Formula, Case, Theory, Remark, "Adsorption energy for molecular (undissociated) adsorption, negative if favorable [eV]"
bare Ru(0001), "NH3 adsorbed on a full inhibitor layer of acetic acid (bound by AcOH → C2H3O2* + ½ H2; 7.6 per nm²), 1.57 nm² cell", optB88-vdW//r2SCAN+rVV10, r2SCAN+rVV10 missed its lab check on layers' densities and losses; includes a rearrangement of the surface, -0.35
"model SiOCH: methylated a-SiO2, 2.8 Si-CH3 nm⁻², 1.4 OH nm⁻²", "bis(dimethylamino)dimethylsilane adsorbed, 1.45 nm² cell", ωB97M-V//r2SCAN+rVV10, not checked against measurements; one patch of a glass that a learned potential made; the slab may have a lower form, -0.90
Cu2O(100) with 5.6 bridging OH/nm² (model of native copper oxide), "(1-ethyl-1,4-cyclohexadiene)(ethylbenzene)ruthenium adsorbed, 1.43 nm² cell", rev-vdW-DF2//r2SCAN+rVV10, not checked against measurements; crowded by its periodic images, -0.91
a-HfO2 slab with 6.7 surface OH per nm², "dichlorobis(cyclopentadienyl)hafnium adsorbed on a full inhibitor layer of aniline (bound by aniline + OH* → C6H6N* + H2O; 4.2 per nm²), 1.19 nm² cell", r2SCAN+rVV10, not checked against measurements; one patch of a glass that a learned potential made, -0.74
a-Al2O3 slab with 7.2 surface OH per nm², "tetrakis(dimethylamido)hafnium adsorbed on a full inhibitor layer of butylphosphonic acid (bound by BuPO3H2 + OH* → PC4H10O3* + H2O; 5.4 per nm²), less one molecule per cell,, 1.11 nm² cell", optB88-vdW//r2SCAN+rVV10, not checked against measurements; one patch of a glass that a learned potential made; the reference layer relaxed to a lower form; the slab has a lower form, -1.23
"Si(100)-(2×1) with two H per dimer, one on each dimer atom", "MoO2Cl2 adsorbed on a full inhibitor layer of butylphosphonic acid (bound by BuPO3H2 + H* → PC4H10O3* + H2; 5.1 per nm²), 1.18 nm² cell", HSE06-D3(BJ)//r2SCAN+rVV10, not checked against measurements, -0.39
clean (111) surface of copper, "SiH4 adsorbed, 0.88 nm² cell", RPBE//r2SCAN+rVV10, not checked against measurements, 0.44
bare (100) face of TiN, "MoCl5 adsorbed on a full inhibitor layer of ethanol (bound by EtOH → C2H5O* + ½ H2; 6.7 per nm²), 1.78 nm² cell", r2SCAN+rVV10, "not checked against measurements; the adsorbed precursor is ionized, so this holds only at about one per cell", -1.58
bare W(110), "Si2Cl6 adsorbed, 1.13 nm² cell", RPBE//r2SCAN+rVV10, "not checked against measurements; a lower, reacted state exists", 1.11
hydroxylated m-ZrO2(-111) with 4.5 × 10¹⁴ bridging OH/cm², "tetrakis(dimethylamido)hafnium adsorbed on a full inhibitor layer of butanal (bound by butanal + H* → C4H9O*; 3.0 per nm²), 1.33 nm² cell", r2SCAN+rVV10, not checked against measurements, -0.80
clean C54-TiSi2(001), "HfCl4 adsorbed on a full inhibitor layer of (dimethylamino)trimethylsilane (bound by SiMe3(NMe2) → SiC3H9* + C2H6N*; 1.3 per nm²), less one molecule per cell,, 1.57 nm² cell", rev-vdW-DF2//r2SCAN+rVV10, not checked against measurements; its electronic state is in doubt; the slab has a lower form, -3.59
a-Si3N4 slab terminated by NH2 (4.3 nm⁻²) and NH (4.3 nm⁻²), "bis(ethylcyclopentadienyl)ruthenium adsorbed on a full inhibitor layer of 1,2,4-triazole (bound by triazole + NH2* → C2H2N3* + NH3; 3.4 per nm²), less one molecule per cell,, 1.16 nm² cell", HSE06-D3(BJ)//r2SCAN+rVV10, not checked against measurements; one patch of a glass that a learned potential made; the slab has a lower form, -1.13
clean (110) surface of molybdenum, "HfCl4 adsorbed on a full inhibitor layer of acetylacetone (enol) (bound by Hacac → C5H7O2* + ½ H2; 3.3 per nm²), 1.54 nm² cell", optB88-vdW//r2SCAN+rVV10, not checked against measurements, -0.60
a-TiO2 slab with 4.1 surface OH per nm², "tetrakis(dimethylamido)hafnium adsorbed on a full inhibitor layer of pyridine (bound by pyridine + H* → C5H6N*; 1.4 per nm²), 1.46 nm² cell", rev-vdW-DF2//r2SCAN+rVV10, not checked against measurements; one patch of a glass that a learned potential made; the reference layer relaxed to a lower form, -1.44